First-principles data

When K3FeO3 [C2/m, #12] is calculated with r²SCAN+U shifted to the HSE06 gap, the n_∞ is 1.72, the high-frequency dielectric constant ε_∞ is 2.97, the real refractive index (589 nm) is 1.76, the Δn (long-wavelength limit) is 0.097, the Δn at 589 nm is 0.115 and the Abbe no. is 23.
When SrRhPtAl5 [Imm2, #44] is calculated with DFT (r2SCAN), the spectral extent of optical hyperbolicity is 0.00 eV and the mean interband ε″ (800–2500 nm) is 36.